Formula & Symmetry & Functional & Remark & Result \\
\hline
Cu6ZnSi (copper zinc silicide) & P-6m2, no. 187 & r2SCAN & - & ε′(633 nm) -13; imaginary part of the relative permittivity at 633 nm 8.1 \\
Mg4HfPt5 & P4/mmm & r2SCAN & elastically unstable & 11 component of the elastic stiffness tensor in Voigt notation 79.0 GPa; 12 component of the elastic stiffness tensor in Voigt notation 158 GPa; 13 component of the elastic stiffness tensor in Voigt notation 125 GPa; 33 component of the elastic stiffness tensor in Voigt notation 167 GPa; 44 component of the elastic stiffness tensor in Voigt notation 76.7 GPa; 66 component of the elastic stiffness tensor in Voigt notation 77.8 GPa \\
TaNbMoCr & F-43m & r2SCAN & - & absolute local spin moment on Cr including SOC 1.45 μ_B \\
intermetallic SrAu9Zn3 & C2/m, no. 12 & r2SCAN & - & ε′(633 nm) -16; imaginary part of the relative permittivity at 633 nm 14 \\
Pb2V3O9 (lead vanadium oxide) & P1, no. 1 & r²SCAN+U & - & 44 component of the elastic stiffness tensor in Voigt notation 31.0 GPa; 55 component of the elastic stiffness tensor in Voigt notation 32.2 GPa; 66 component of the elastic stiffness tensor in Voigt notation 31.3 GPa; 14 component of the elastic stiffness tensor in Voigt notation 9.4 GPa; 15 component of the elastic stiffness tensor in Voigt notation 4.2 GPa; 16 component of the elastic stiffness tensor in Voigt notation 22.4 GPa \\
intermetallic Ba16Pt3Ag5 & Cm, no. 8 & r2SCAN & - & density of states at the Fermi energy 0.67 per eV per atom \\
Ca2Co2Ir3B4 & Fmmm & r2SCAN & - & modulus of rigidity (G) 109 GPa; Young's modulus 273 GPa; Poisson's ratio ν 0.26; D_calc 9.65 g/cm³; modulus of hydrostatic compression 186 GPa; A^U 0.10 \\
K3AlTe3 (potassium aluminum telluride) & P21/c, no. 14 & r²SCAN+rVV10 & - & average volume per atom 36.9 Å3/atom \\
NaOsAsO6 & C2, no. 5 & r2SCAN & - & E_f -1.33 eV atom⁻¹ \\
intermetallic MnNi5Rh2 & Pbam, no. 55 & r2SCAN & - & Mn 3d electron count per atom (filled states) 5.6; occupied Mn 3d band center relative to the Fermi level -2.55 eV; Ni 3d electron count per atom (filled states) 8.7; occupied Ni 3d band center relative to the Fermi level -2.15 eV; Rh 4d electron count per atom (filled states) 8.4; occupied Rh 4d band center relative to the Fermi level -2.83 eV \\
V2Pd2C & R-3m & r2SCAN & - & local magnetic moment on V 0.12 μ_B \\
Na5NdW4O16 & I41/a & r2SCAN & - & Nd 5d electron count per atom (filled states) 1.1; DOS-weighted average of E − E_VBM over occupied Nd 5d states -2.76 eV; W 5d electron count per atom (filled states) 3.2; DOS-weighted average of E − E_VBM over occupied W 5d states -3.37 eV; O 2p electron count per atom (filled states) 4.9; DOS-weighted average of E − E_VBM over occupied O 2p states -1.77 eV \\
Ca2ScRh5B2 & P4/mbm & r2SCAN & - & mean net atomic charge of Ca from Bader analysis 1.32 e; mean net atomic charge of Sc from Bader analysis 1.53 e; mean net atomic charge of Rh from Bader analysis -0.81 e; mean net atomic charge of B from Bader analysis -0.06 e \\
Zr2TiNiPd3As4 & Pm, no. 6 & HSE06 & - & calculated VBM–CBM gap 0.00 eV \\
Ca11Mn2N10 (calcium manganese nitride) & Cm, no. 8 & r2SCAN & - & effective valence band density of states (300 K) 1.2e+20 per cm³; E(VB) − E(VB−1) in the spin channel of the valence-band maximum 0.09 eV; absolute energy difference between the majority- and minority-spin VBMs 0.31 eV \\
intermetallic Zr3Ir2 & P-3m1, no. 164 & r2SCAN & - & plasma energy 4.38 eV; Fermi-surface rms average of vF 5.13 ×10⁵ m/s; bulk resistivity × electron mean free path 14.0 ×10⁻¹⁶ Ω m²; lowest Drude plasma frequency 4.11 eV; plasma frequency along the direction where it is highest 4.89 eV; ρλ product along the best axis 11.3 ×10⁻¹⁶ Ω m² \\